Formula, System, Theory, Remark, Result
m-HfO₂, "indium–zirconium complex (In_Hf–Zr_Hf), charge 0, spin 1/2, about C1 symmetry, nucleus: O with 2 Hf at 2.07 to 2.11 Å, 1 O at 2.33 Å and 1 In at 2.49 Å, with the most spin", PBEsol on HSE06 geometries, -, isotropic ¹⁷O hyperfine coupling a -26.6 MHz; axial ¹⁷O hyperfine coupling b (A∥ = a + 2b) -72.0 MHz; quadrupole coupling eQVzz/h of ¹⁷O -8.38 MHz; net spin on the atom (in its Voronoi cell) 0.475 electrons
monoclinic ZrO₂, "germanium–scandium complex (Ge_Zr–Sc_Zr), charge 0, spin 1/2, about C1 symmetry, nucleus: O with 1 Ge at 1.86 Å and 1 Zr at 2.17 Å, with the most spin", DFT-HSE06, "a lower, rearranged state exists", isotropic ¹⁷O hyperfine coupling a -54.4 MHz; axial ¹⁷O hyperfine coupling b (A∥ = a + 2b) -89.7 MHz; quadrupole coupling eQVzz/h of ¹⁷O 9.25 MHz; field-gradient asymmetry η 0.72; net spin on the atom (in its Voronoi cell) 0.565 electrons; net s spin on the atom (in its PAW sphere) 0.011 electrons
alpha-Al₂O₃, "magnesium–zinc complex (Mg_Al–Zn_Al), charge 0, spin 1, about C1 symmetry, nucleus: O with 3 Al at 1.85 to 1.98 Å and 1 Zn at 1.93 Å, 2.89 Å from the atom with the most spin", DFT-HSE06, -, isotropic ¹⁷O hyperfine coupling a -11.2 MHz; axial ¹⁷O hyperfine coupling b (A∥ = a + 2b) -13.7 MHz; quadrupole coupling eQVzz/h of ¹⁷O -4.48 MHz; field-gradient asymmetry η 0.68; net spin on the atom (in its Voronoi cell) 0.163 electrons; net s spin on the atom (in its PAW sphere) 0.004 electrons